DFT results

* Mn2Sb2O5 (P-3m1), at 4.5 GPa: rev-vdW-DF2 volume change -5.348 %
* AsIn₄P₂Sb (P-4m2, tetragonal): PBE+D4 c44 33.63 GPa, Poisson's ratio from the Hill-averaged bulk and shear moduli 0.302, theoretical Vickers hardness (H_v, empirical model) 3.785 GPa, polycrystalline longitudinal sound velocity 4.133 km s⁻¹, transverse sound velocity v_t of the polycrystalline aggregate 2.200 km s⁻¹, elastic Debye temperature θ_D 238.8 K
* Ni₄AgCuBi₂ intermetallic (Pm, monoclinic): r²SCAN calculated bandgap 0.00 eV
* Ge₃Si (P3m1, trigonal), +1.2% biaxial strain in the (0001) plane: GFN1-xTB (tight binding) calculated E_g (direct) 0.338 eV
* W7Mo (C2/m), +1.6% uniaxial strain along [010]: GGA-PBE longest W bond length in the first coordination shell 2.780 angstrom, average lateral strain -0.455 %
* Sn4S3Se (Cmmm), +2.25% biaxial strain in the (001) plane: GGA-PBEsol volume 25.0 Å^3/atom
* Au₄GeP₄Pb (Amm2, orthorhombic): PET-OMat-S (machine-learned potential) formation enthalpy -0.09 eV atom⁻¹
* GeRu₂Si (P2₁, monoclinic): MACE-MPA-0 (machine-learned potential) volume 13.9 Å^3/atom